Calculated properties

At the r²SCAN level, the ordered Hf$_{0.5}$Zr$_{0.5}$ (0001) surface [No. 187] shows a surface formation energy of 1.87 J/m2.

According to r²SCAN, chromium titanium aluminium carbide (TiCr$_2$AlC$_2$) [No. 194] has a bulk modulus K of 167 GPa.

According to r²SCAN, Heusler Co$_2$TiSn [No. 225] has a modulus of elasticity in shear of 92 GPa and an E of 234 GPa.

According to r²SCAN, the (10-1) surface of Ba4Ce2In2O11 [Pm] has a surface formation energy of 0.81 J/m2.

At the r²SCAN+rVV10 level, NaGaTe2 [I4/mcm, tetragonal] shows a r2SCAN Boltzmann-transport lattice thermal conductivity κ$_l$ along the best-conducting direction at 300 K of 2.10 W/mK.

At the r²SCAN level, the NbVC (01$\bar{1}$3) surface [No. 156] shows a surface formation energy of 2.77 J/m2.

At the r²SCAN level, CaGa$_4$O$_7$ [No. 15] shows a net magnetic moment μ of 0.00 Bohr magnetons per atom.

At the r²SCAN level, wurtz-kesterite Ag$_2$ZnSiS$_4$ shows a bulk modulus K of 67 GPa.